Computed values

- an SnS-type monolayer of GeSe, at +2% strain along the armchair axis with the other axis held, in a form with no polar shift, on the polar form's lattice: r2SCAN+rVV10 (remark: not checked against measurements; the gap closes away from the polar form, so it's sensitive to the k-mesh) ΔE vs. the polar structure 666.31 meV per 4-atom cell
- single layer of SnS-type SnSe, at +4% strain along the zigzag axis with the other axis held, in a form with no polar shift, on the polar form's lattice: r2SCAN meta-GGA (remark: not checked against measurements) ΔE vs. the polar structure 167.64 meV per 4-atom cell
- an SnS-type monolayer of GeS, at +4% strain along the zigzag axis with the other axis held, in a form with no polar shift, on the polar form's lattice: r2SCAN meta-GGA (remark: not checked against measurements) ΔE vs. the polar structure 938.66 meV per 4-atom cell
- an SnS-type monolayer of SnS, at +4% strain along the zigzag axis with the other axis held, in a form with the cell's two metals shifted opposite ways, on the polar form's lattice: r2SCAN+rVV10 (remark: not checked against measurements) ΔE vs. the polar structure 74.32 meV per 4-atom cell